{"formula": "amorphous InGaZnO4 of low density (4.75 g/cm³)", "case": "24 In atoms, defect-free, quenched sample 5", "xc": "r2SCAN", "remark": "such values missed their lab check, which had only other elements; a learned potential made the glass", "mean abs(C_Q) of In-115 over all sites [MHz]": 232, "mean absolute ¹¹⁵In C_Q of the 21 InO5 sites [MHz]": 232, "mean absolute ¹¹⁵In C_Q of the 3 InO6 sites [MHz]": 237}
{"formula": "amorphous oxide of In and Zn in the atomic ratio 1:2", "case": "24 In atoms, pristine, quenched model 1", "xc": "LAK on r2SCAN geometries", "remark": "such values missed their lab check, which had only other elements; a learned potential made the glass", "mean abs(C_Q) of In-115 over all sites [MHz]": 203, "mean absolute ¹¹⁵In C_Q of the 13 InO5 sites [MHz]": 208, "mean absolute ¹¹⁵In C_Q of the 11 InO6 sites [MHz]": 197}
{"formula": "amorphous mixed oxide of indium, gallium and zinc in the atomic proportions 2:2:1", "case": "28 In atoms, pristine, quenched model 1", "xc": "LAK on r2SCAN geometries", "remark": "such values missed their lab check, which had only other elements; a learned potential made the glass", "mean abs(C_Q) of In-115 over all sites [MHz]": 195, "mean absolute ¹¹⁵In C_Q of the 12 InO5 sites [MHz]": 207, "mean absolute ¹¹⁵In C_Q of the 15 InO6 sites [MHz]": 179}
{"formula": "amorphous In-Ga-Zn oxide (In:Ga:Zn = 4:2:3)", "case": "defect-free", "xc": "r2SCAN with semicore states", "remark": "such values missed their lab check, which had only other elements; a learned potential made the glass", "average absolute indium-115 quadrupole coupling constant C_Q (mean of 6 quenched samples) [MHz]": 216, "¹¹⁵In NMR quadrupolar coupling C_Q (mean absolute value, minimum over 6 melt-quench models) [MHz]": 200, "site-averaged absolute QCC (C_Q) of In-115, maximum among 6 quenched structures [MHz]": 226, "scatter (1σ) of the mean size of the quadrupole coupling C_Q of ¹¹⁵In (over 6 quenched samples) [MHz]": 9}
{"formula": "amorphous oxide of In and Ga in the atomic ratio 1:2", "case": "24 In atoms, pristine, quenched model 2", "xc": "HSE06 on r2SCAN geometries", "remark": "such values missed their lab check, which had only other elements; a learned potential made the glass", "mean abs(C_Q) of In-115 over all sites [MHz]": 226, "mean absolute ¹¹⁵In C_Q of the 14 InO5 sites [MHz]": 247, "mean absolute ¹¹⁵In C_Q of the 10 InO6 sites [MHz]": 196}
{"formula": "amorphous mixed oxide of indium, gallium and zinc in the atomic proportions 1:3:2", "case": "12 In atoms, pristine, quenched model 4", "xc": "HSE06 on r2SCAN geometries", "remark": "such values missed their lab check, which had only other elements; a learned potential made the glass", "mean abs(C_Q) of In-115 over all sites [MHz]": 212, "mean absolute ¹¹⁵In C_Q of the 7 InO5 sites [MHz]": 210, "mean absolute ¹¹⁵In C_Q of the 5 InO6 sites [MHz]": 215}
{"formula": "amorphous mixed oxide of indium, gallium and zinc in the atomic proportions 2:1:2", "case": "28 In atoms, pristine, quenched model 2", "xc": "LAK on r2SCAN geometries", "remark": "such values missed their lab check, which had only other elements; a learned potential made the glass", "mean abs(C_Q) of In-115 over all sites [MHz]": 201, "mean absolute ¹¹⁵In C_Q of the 9 InO5 sites [MHz]": 189, "mean absolute ¹¹⁵In C_Q of the 17 InO6 sites [MHz]": 199}
{"formula": "amorphous In-Ga-Zn oxide (In:Ga:Zn = 1:1:2)", "case": "18 In atoms, defect-free, quenched sample 2", "xc": "r2SCAN with semicore states", "remark": "such values missed their lab check, which had only other elements; a learned potential made the glass", "mean abs(C_Q) of In-115 over all sites [MHz]": 242, "mean absolute ¹¹⁵In C_Q of the 11 InO5 sites [MHz]": 237, "mean absolute ¹¹⁵In C_Q of the 7 InO6 sites [MHz]": 251}
{"formula": "amorphous mixed oxide of indium, gallium and zinc in the atomic proportions 10:1:1", "case": "60 In atoms, pristine, quenched model 4", "xc": "r2SCAN with semicore states", "remark": "such values missed their lab check, which had only other elements; a learned potential made the glass", "mean abs(C_Q) of In-115 over all sites [MHz]": 218, "mean absolute ¹¹⁵In C_Q of the 28 InO5 sites [MHz]": 237, "mean absolute ¹¹⁵In C_Q of the 29 InO6 sites [MHz]": 200}
{"formula": "amorphous mixed oxide of indium, gallium and zinc in the atomic proportions 5:1:3", "case": "no defects", "xc": "r2SCAN", "remark": "such values missed their lab check, which had only other elements; a learned potential made the glass", "average absolute indium-115 quadrupole coupling constant C_Q (mean of 4 quenched samples) [MHz]": 195, "¹¹⁵In NMR quadrupolar coupling C_Q (mean absolute value, minimum over 4 melt-quench models) [MHz]": 178, "site-averaged absolute QCC (C_Q) of In-115, maximum among 4 quenched structures [MHz]": 207, "scatter (1σ) of the mean size of the quadrupole coupling C_Q of ¹¹⁵In (over 4 quenched samples) [MHz]": 12}
{"formula": "a-In₂O₃", "case": "no defects", "xc": "HSE06 on r2SCAN geometries", "remark": "such values missed their lab check, which had only other elements; a learned potential made the glass", "average absolute indium-115 quadrupole coupling constant C_Q (mean of 4 quenched samples) [MHz]": 207, "¹¹⁵In NMR quadrupolar coupling C_Q (mean absolute value, minimum over 4 melt-quench models) [MHz]": 200, "site-averaged absolute QCC (C_Q) of In-115, maximum among 4 quenched structures [MHz]": 210, "scatter (1σ) of the mean size of the quadrupole coupling C_Q of ¹¹⁵In (over 4 quenched samples) [MHz]": 4}
{"formula": "amorphous mixed oxide of indium, gallium and zinc in the atomic proportions 2:1:1", "case": "36 In atoms, pristine, quenched model 7", "xc": "r2SCAN with semicore states", "remark": "such values missed their lab check, which had only other elements; a learned potential made the glass", "mean abs(C_Q) of In-115 over all sites [MHz]": 200, "mean absolute ¹¹⁵In C_Q of the 3 InO4 sites [MHz]": 298, "mean absolute ¹¹⁵In C_Q of the 17 InO5 sites [MHz]": 190, "mean absolute ¹¹⁵In C_Q of the 16 InO6 sites [MHz]": 192}
{"formula": "amorphous mixed oxide of indium, gallium and zinc in the atomic proportions 4:1:1", "case": "48 In atoms, pristine, quenched model 3", "xc": "r2SCAN with semicore states", "remark": "such values missed their lab check, which had only other elements; a learned potential made the glass", "mean abs(C_Q) of In-115 over all sites [MHz]": 225, "mean absolute ¹¹⁵In C_Q of the 17 InO5 sites [MHz]": 264, "mean absolute ¹¹⁵In C_Q of the 29 InO6 sites [MHz]": 202}
{"formula": "amorphous mixed oxide of indium, gallium and zinc in the atomic proportions 1:1:4", "case": "12 In atoms, pristine, quenched model 3", "xc": "HSE06 on r2SCAN geometries", "remark": "such values missed their lab check, which had only other elements; a learned potential made the glass", "mean abs(C_Q) of In-115 over all sites [MHz]": 226, "mean absolute ¹¹⁵In C_Q of the 8 InO5 sites [MHz]": 210, "mean absolute ¹¹⁵In C_Q of the 4 InO6 sites [MHz]": 260}
{"formula": "amorphous mixed oxide of indium, gallium and zinc in the atomic proportions 1:4:1", "case": "12 In atoms, pristine, quenched model 2", "xc": "r2SCAN", "remark": "such values missed their lab check, which had only other elements; a learned potential made the glass", "mean abs(C_Q) of In-115 over all sites [MHz]": 209, "mean absolute ¹¹⁵In C_Q of the 7 InO5 sites [MHz]": 234, "mean absolute ¹¹⁵In C_Q of the 4 InO6 sites [MHz]": 168}
{"formula": "amorphous In-Ga-Zn oxide (In:Ga:Zn = 5:1:6)", "case": "defect-free", "xc": "r2SCAN", "remark": "such values missed their lab check, which had only other elements; a learned potential made the glass", "average absolute indium-115 quadrupole coupling constant C_Q (mean of 4 quenched samples) [MHz]": 198, "¹¹⁵In NMR quadrupolar coupling C_Q (mean absolute value, minimum over 4 melt-quench models) [MHz]": 183, "site-averaged absolute QCC (C_Q) of In-115, maximum among 4 quenched structures [MHz]": 220, "scatter (1σ) of the mean size of the quadrupole coupling C_Q of ¹¹⁵In (over 4 quenched samples) [MHz]": 17}
{"formula": "amorphous In-Zn oxide (In:Zn = 1:1)", "case": "36 In atoms, defect-free, quenched sample 2", "xc": "r2SCAN", "remark": "such values missed their lab check, which had only other elements; a learned potential made the glass", "mean abs(C_Q) of In-115 over all sites [MHz]": 205, "mean absolute ¹¹⁵In C_Q of the 17 InO5 sites [MHz]": 217, "mean absolute ¹¹⁵In C_Q of the 17 InO6 sites [MHz]": 186}
{"formula": "amorphous oxide of In and Ga in the atomic ratio 1:1", "case": "no defects", "xc": "LAK on r2SCAN geometries", "remark": "such values missed their lab check, which had only other elements; a learned potential made the glass", "average absolute indium-115 quadrupole coupling constant C_Q (mean of 4 quenched samples) [MHz]": 213, "¹¹⁵In NMR quadrupolar coupling C_Q (mean absolute value, minimum over 4 melt-quench models) [MHz]": 210, "site-averaged absolute QCC (C_Q) of In-115, maximum among 4 quenched structures [MHz]": 217, "scatter (1σ) of the mean size of the quadrupole coupling C_Q of ¹¹⁵In (over 4 quenched samples) [MHz]": 3}
{"formula": "amorphous oxide of In and Zn in the atomic ratio 2:1", "case": "48 In atoms, pristine, quenched model 1", "xc": "r2SCAN with semicore states", "remark": "such values missed their lab check, which had only other elements; a learned potential made the glass", "mean abs(C_Q) of In-115 over all sites [MHz]": 240, "mean absolute ¹¹⁵In C_Q of the 3 InO4 sites [MHz]": 296, "mean absolute ¹¹⁵In C_Q of the 19 InO5 sites [MHz]": 270, "mean absolute ¹¹⁵In C_Q of the 26 InO6 sites [MHz]": 211}
{"formula": "amorphous In-Ga oxide (In:Ga = 3:1)", "case": "54 In atoms, defect-free, quenched sample 3", "xc": "r2SCAN with semicore states", "remark": "such values missed their lab check, which had only other elements; a learned potential made the glass", "mean abs(C_Q) of In-115 over all sites [MHz]": 232, "mean absolute ¹¹⁵In C_Q of the 20 InO5 sites [MHz]": 241, "mean absolute ¹¹⁵In C_Q of the 33 InO6 sites [MHz]": 229}